DFT results

crystal; space group; functional; result
Sr₂MgIn; Fm3̄m; DFT (r2SCAN); g(EF) 0.65 per eV per atom
Sc2VGaC; P4/mmm; DFT (r2SCAN); "nearest-neighbour bond length d(V–C) 2.00 angstrom; nearest-neighbour bond length d(Sc–C) 2.24 angstrom; nearest-neighbour bond length d(Sc–Ga) 3.01 angstrom"
Tl₂Ge₂Se₅; C2/c; r2SCAN+rVV10 shifted to the HSE06 gap; "static refractive index n(0) 2.77; ε_inf 7.69; real part of the complex refractive index at 589 nm 3.18; zero-frequency electronic birefringence Δn(0) 0.060; refractive-index anisotropy at 589 nm 0.145; optical absorption edge at 1 μm⁻¹ (direct transitions only) 2.30 eV"
Ba₃Ca₂(PO₄)₃F; P6₃/m; DFT (r2SCAN); "ΔE_hull 28 meV per atom; cohesive energy of the solid 5.85 eV atom⁻¹; density 4.24 g/cm³"
Ca₅Zn₄; C2/m; DFT (r2SCAN); resistivity–mean free path product along the worst axis 37.2 ×10⁻¹⁶ Ω m²
Ba₈Se₃S₄; C2/m; r2SCAN+rVV10; "elastic tensor component C44 15.0 GPa; elastic tensor component C55 15.1 GPa; elastic tensor component C66 15.1 GPa; elastic tensor component C15 -0.1 GPa; elastic tensor component C25 0.3 GPa; elastic tensor component C35 0.1 GPa"
AlNbVO₆; P4₂nm; r2SCAN+U; "largest local spin moment inside an integration sphere 0.81 μ_B; average spin splitting within 1 eV below the valence band maximum 0.039 eV; mean spin-splitting energy over the first 1 eV of the unoccupied bands 0.063 eV; energy by which the best altermagnetic configuration is favored over the best non-altermagnetic one -0.2 meV per magnetic atom"
C4H10CuIN2; C2/m; r2SCAN+SOC; "spin splitting ΔEVB 0.00 meV; k-linear spin-splitting coefficient of the valence band 0.00 eV Å; CB spin splitting 0.00 meV; linear spin-splitting coefficient of the conduction band 0.00 eV Å"
YSc₂Mg₆; P6/mmm; DFT (r2SCAN); "rigidity modulus 28.7 GPa; elastic modulus 70.7 GPa; Poisson's ratio 0.23; density 2.46 g/cm³; bulk modulus (K) 44.0 GPa; universal anisotropy index A^U 0.70"
BaAgHgF₆; P1; DFT (r2SCAN); "valence-band effective DOS at room temperature 2.2e+21 cm⁻³; valence-band separation Ev1 − Ev2 within the VBM spin channel 0.69 eV; ΔE to VB top of opposite spin 0.48 eV"
LaY₂Cu₄Ga₂; C2/m; DFT (r2SCAN); "Re(ε) at 633 nm -11; optical dielectric constant (imaginary part, 633 nm) 14"
Cs2TlAlF6; Fm-3m; DFT (r2SCAN); "ΔE_hull 0.0 meV per atom; cohesive energy of the solid 4.44 eV atom⁻¹; density 5.49 g/cm³; formation enthalpy with spin-orbit coupling -3.189 eV atom⁻¹"
Na2Ag2PuSe4; C2/m; DFT (r2SCAN); "average volume of sodium atoms by Bader partitioning 10.4 Å^3; average volume of silver atoms by Bader partitioning 20.6 Å^3; average volume of plutonium atoms by Bader partitioning 19.9 Å^3; average volume of selenium atoms by Bader partitioning 34.2 Å^3"
Mn₃Cr(PO₄)₄; Pm; r2SCAN+U; net magnetization 0.04 μ_B/atom
Fe₉Ga₇O₂₄; P1; r2SCAN+U; "elastic tensor component C11 321 GPa; elastic tensor component C12 149 GPa; elastic tensor component C13 135 GPa; elastic tensor component C22 283 GPa; elastic tensor component C23 140 GPa; elastic tensor component C33 278 GPa"
LiAgI2; P3m1; r2SCAN+rVV10; E_form -0.80 eV atom⁻¹